Crystal & Space group & System & Functional & Remark & EA [eV] \\
\hline
tetragonal AlGaSrSe4 & No. 125 & (100)-oriented surface, 11.5 Å thin film & r2SCAN meta-GGA & - & 3.7 \\
MgCd2HgTe4 & - & (11-20) film, about 9 Å thick, with S for the outermost Te & DFT (PBEsol) & - & 4.6 \\
rhombohedral ZnHg2MgS4 & No. 160 & (11-20)-oriented surface, 10.1 Å thin film & r2SCAN meta-GGA & - & 4.3 \\
Zn6S5Se & C2 & (100) surface, 11.5 Å film & DFT-LDA & - & 4.0 \\
monoclinic NbCrCa2O6 & No. 14 & (010)-oriented surface, 11.0 Å thin film & r2SCAN+rVV10 & not the ground state & 3.4 \\
orthorhombic NiSrF4 & No. 36 & (010)-oriented surface, 14.3 Å thin film & HISS & not the ground state & 1.6 \\
Ba2Si & Pnma & (001) surface, 10.0 Å film & HSE12s & - & 1.8 \\
MgHg4Se5 & I-4m2 & (100) surface, 6.5 Å film & HSE06 hybrid DFT & - & 4.3 \\
monoclinic ThPo2Br2 & No. 12 & (001)-oriented surface, 13.5 Å thin film & HSEsol & doubtful: this k-mesh is coarse for a metal & 5.0 \\
tetragonal Si7C & No. 121 & (100)-oriented surface, 10.3 Å thin film & DFT-LDA & - & 4.8 \\
CaTlBr3 & - & In substituting for Ca in a sheet, 1 in 6 & r2SCAN+D4 & - & 4.3 \\
monoclinic ZrHfS2Se2 & No. 12 & free-standing 2D crystal, 5L & rev-vdW-DF2 & - & 5.4 \\
rhombohedral scandium(III) telluride & No. 148 & (10-10)-oriented surface, 8.1 Å thin film & vdW-DF3-opt1 & - & 4.7 \\
trigonal AlTaN2 & No. 156 & (11-20)-oriented surface, 9.3 Å thin film & HSE06 hybrid DFT & doubtful & 2.9 \\
AlBiO3 & - & slab cut parallel to the (001) plane, thickness t ≈ 10 Å (ordered-cell indices), La substitution at the outermost Bi sites & HSE06 hybrid DFT & - & 2.0 \\
monoclinic HfSc2Ca3As6 & No. 12 & (010)-oriented surface, 11.8 Å thin film & r2SCAN meta-GGA & - & 3.5 \\